## Al6Ni3Co2Ru [Pmm2]
SCAN results
DOS within ~0.4 eV of E_F: 0.326 states/eV per atom
electron spin polarization in an energy window around E_F: 14.30 %
largest single-site spin moment (m_max): 0.947 μ_B

## AuPdPtMg [Pmmm]
HISS results
DOS within ~0.4 eV of E_F: 0.337 states/eV per atom

## PdFe4Hf [F-43m]
PBEsol results
DOS within ~0.4 eV of E_F: 1.027 states/eV per atom
electron spin polarization in an energy window around E_F: -23.38 %
largest single-site spin moment (m_max): 1.942 μ_B

## InAu3Mg4 [R-3m], Mn on the Mg site (Mn_Mg) (next to 5 Au, 3 In and 6 Mg), 25% Mn
r2SCAN results
DOS within ~0.4 eV of E_F: 0.315 states/eV per atom
electron spin polarization in an energy window around E_F: -12.96 %
total spin moment per cell: 4.065 μ_B
largest single-site spin moment (m_max): 4.177 μ_B

## Al4Ni2PtIr [Cm], Cu on the Ni site (Cu_Ni) (next to 8 Al, 4 Ir, 1 Ni and 1 Pt), 1 in 8
HSE06 results
DOS within ~0.4 eV of E_F: 0.272 states/eV per atom

## W2Mo4C5Si [P3m1], Ga substituting for Si, 1 in 4
rev-vdW-DF2 results
DOS within ~0.4 eV of E_F: 0.364 states/eV per atom

## Zr2HfCo6Si6 [Fmmm]
r2SCAN-L results
DOS within ~0.4 eV of E_F: 0.554 states/eV per atom

## AuNiMn4N2 [P-6m2], Co on the Ni site (Co_Ni), 1 in 4
r2SCAN results
DOS within ~0.4 eV of E_F: 0.555 states/eV per atom
electron spin polarization in an energy window around E_F: -13.85 %
total spin moment per cell: 52.4 μ_B
largest single-site spin moment (m_max): 3.029 μ_B

## La3PS2 [C2/m]
N12 results
DOS within ~0.4 eV of E_F: 0.645 states/eV per atom

## Pd9Hf2Mg [P4/mmm], Li on the Pd site (Li_Pd) (site 2 of 4), 1 in 18
r2SCAN results
DOS within ~0.4 eV of E_F: 0.332 states/eV per atom

## CrMo5Ti2N8 [P3m1], B on the N site (B_N) (site 4 of 8), 12.5% B
revTPSS results
DOS within ~0.4 eV of E_F: 0.435 states/eV per atom
total spin moment per cell: 0.003 μ_B
largest single-site spin moment (m_max): 0.002 μ_B

## IrNbTa2 [P42/mmc], neutral Nb antisite on the Ir site (Nb_Ir), 32-atom cell
HISS results
DOS within ~0.4 eV of E_F: 0.411 states/eV per atom

## CsCl-type CuPd, Lu on the Pd site (Lu_Pd), 1 in 16
PBEsol results
DOS within ~0.4 eV of E_F: 0.518 states/eV per atom

## IrLaSr [P3m1]
PBEsol results
DOS within ~0.4 eV of E_F: 0.512 states/eV per atom

## RhIr3 [P4/mmm], Cu on the Ir site (Cu_Ir) (next to 12 Ir), 1 in 24
BEEF-vdW results
DOS within ~0.4 eV of E_F: 1.089 states/eV per atom

## Pd3ZrGe3Si [Pm], neutral Zr-site vacancy (V_Zr), 32-atom cell
PBEsol results
DOS within ~0.4 eV of E_F: 0.468 states/eV per atom